compound  symmetry  case  functional  remark  electron work function [eV]
CuAl(100) slab  C2/m  outer planes as cut: Cu/Al/Al/Cu at depths of 0.0/0.9/1.2/1.3 Å, axes: 12.1 × 4.1 × 6.9 Å  rev-vdW-DF2  not checked against measurements  4.4